KRbU₂O₆ in #225, neutral rubidium vacancy, 40-atom simulation cell, with respect to the elemental phases / DFT-HSE06 (remark: doubtful: it includes the strain energy of another functional's geometry) / formation energy 3.3 eV